DFT results

formula; case; theory; DOS within ~0.4 eV of E_F [states/eV per atom]
epsilon-Fe2N-type W2C; Sb_W center, substitution level 1/18; rev-vdW-DF2; 0.522